{"formula": "Bi2CdS4", "sg": "R-3m", "xc": "HSE06+D3", "volume [Å³/atom]": 23}
{"formula": "Zr3Ge2", "sg": "P4/mbm", "xc": "GGA-PBEsol", "bulk modulus [GPa]": 135}
{"formula": "BiBr4O4Pr3", "sg": "#25", "xc": "r2SCAN meta-GGA", "density [g/cm³]": 6.37, "energy above competing phases [meV/atom]": -8}
{"formula": "Cd2Co2In3Zr4", "sg": "#55", "xc": "r2SCAN meta-GGA", "magnetic moment [μB/atom]": 0.0}
{"formula": "La2Pd9Ti", "sg": "#123", "case": "(110) surface plane", "xc": "r2SCAN meta-GGA", "work function [eV]": 3.7}
{"formula": "Al16Hf6Rh7", "sg": "#225", "xc": "GGA-PBEsol", "volume [Å³/atom]": 16}
{"formula": "CsCl-type CoSi", "case": "(211) surface plane", "xc": "r2SCAN meta-GGA", "work function [eV]": 4.9, "lab value": "CoSi (P213): work function 4.87 eV (polycrystal)"}
{"formula": "FeNi2Se4", "sg": "#12", "xc": "r2SCAN meta-GGA", "shear modulus [GPa]": 35, "Young's modulus [GPa]": 89}
{"formula": "Cu4P2Sc", "sg": "#136", "xc": "r2SCAN meta-GGA", "magnetic moment [μB/atom]": 0.0}
{"formula": "Heusler AlNi2V", "case": "(110) surface plane, NM calculation", "xc": "r2SCAN meta-GGA", "work function [eV]": 4.6}
{"formula": "In2SnTe", "sg": "#122", "case": "Pt_In", "xc": "the study of a defect (r2SCAN+rVV10, against HSE06's band edges)", "defect's formation energy in mid-gap, under the growth that favours it [eV]": 2.73}
{"formula": "2H-S2W", "case": "Tc_W", "xc": "the study of a defect (r2SCAN+rVV10, against HSE06's band edges, with one trapped carrier's self-interaction removed)", "defect's formation energy in mid-gap, under the growth that favours it [eV]": 0.81}